* L10 HgPt: r2SCAN meta-GGA ΔE_f -0.01 eV atom⁻¹
* monoclinic N3Sr2Ta (C2/c): r2SCAN+rVV10 ΔE_f -1.40 eV atom⁻¹